First-principles data

According to r²SCAN+rVV10, the reaction P=O + H2O → P(OH)-OH of one molecule with one P=O bond in borophosphosilicate glass with a 3:2:14 molar ratio of boron to phosphorus to silicon (model composition Si₂₈B₆P₄O₇₅) (at one 1.46 Å bond picked for a low product, with the attacked P bonded to 4 O, and the double bond's O to 1 P, at the transition state) (remark: the glass is a bond-switching model) has an attacked-P Bader charge of 3.75 e, a net charge of the double-bond O atom (Bader partitioning) of -1.44 e, a net atomic charge of the molecule's O from Bader analysis of -1.32 e and a Bader effective charge of the H atom that undergoes transfer of 0.63 e.
At the r²SCAN+rVV10 level, the reaction P-O + NH3 → P-NH2 + H-O of one molecule with one P-O bond in PSG with a 1:8 P:Si atomic ratio (modeled as Si₃₂P₄O₇₄) (in the product formed at one bond taken as typical, 1.56 Å long, attacked P 4-fold coordinated by O, leaving O attached to 1 P and 1 Si at 143° from the bond) (remark: the glass is a bond-switching model) shows an attacked-P Bader charge of 3.71 e, a Bader charge q(O) of the leaving atom of -1.48 e, a net atomic charge of the molecule's N from Bader analysis of -1.65 e and a Bader effective charge of the H atom that undergoes transfer of 0.67 e.